{"formula": "hydrogen-passivated Si(110) surface with one H per outermost Si atom", "case": "surface Si atom (bonded to 2 Si, and to 2 O of the adsorbate; 0.9 Å above the adsorbate-free surface's top heavy atom) beside intact adsorbed RuO4, adsorbed at an areal density of 0.80/nm²", "xc": "r2SCAN+rVV10", "remark": "at best metastable, as a reacted form is lower; a bond of the surface opens", "bonded Si–Si distance [angstrom]": 2.37, "Si–O bond length to the adsorbate [angstrom]": 1.70}